Computed values

At the r2SCAN ΔSCF on r2SCAN+rVV10 geometries level, a surface Zn atom (bonded to 4 O; 1.2 Å below the adsorbate-free surface's top heavy atom; one of 3 alike) beside the adsorbed product of the step O-H* + InMe2(dmp) → O-InMe(dmp)* + CH4 (dmp = 3-dimethylaminopropyl) on hydroxylated wurtzite ZnO(0001) (5.6 bridging OH/nm²) (adsorbate coverage of 0.92 per nm²) (remark: its lab check passed, but had no case like this; the slab has an unscreened polarization field; the product may have lower forms) shows a core-hole screening contribution to the Zn 2p3/2 BE shift relative to the substrate signal of 0.18 eV.